DFT results

At the r2SCAN on HSE06 geometries level, the S-Ca pair (S_N–Ca_Al) in AlN (charge +1, spin 1/2, about Cs symmetry, nucleus: N with 4 Al at 1.86 to 1.91 Å, 2.78 Å from the atom with the most spin, mean of 2 alike) (remark: in a test radical the isotropic part was over 25% off the all-electron value) shows an a_iso(¹⁴N) of 4.95 MHz and a ¹⁴N anisotropic hyperfine constant b (A∥ = a + 2b) of 3.68 MHz. At the DD-PBE0 on HSE06 geometries level, a Rh interstitial defect in GaN (charge 0, spin 1/2, about C1 symmetry, nucleus: N with 3 Ga at 1.85 to 2.10 Å and 1 Rh at 1.92 Å, 1.92 Å from the atom with the most spin) shows an a_iso(¹⁴N) of 9.05 MHz, a ¹⁴N anisotropic hyperfine constant b (A∥ = a + 2b) of 12.9 MHz and a local spin population from Voronoi analysis of 0.251 electrons.